rev-vdW-DF2 gives the reaction Mo(C6H6)* → Mo* + C6H6* on Si-terminated hexagonal MoSi2(10-11) (remark: the saddle has no imaginary mode on a rigid slab; a much lower path may exist; DFT didn't follow the whole path) a r(Mo···C) of the scissile bond in the transition structure of 2.49 Å, a net charge on the adsorbate at the saddle point (Bader partitioning) of -0.73 e and a ZPE correction to Ea,fwd of -0.10 eV.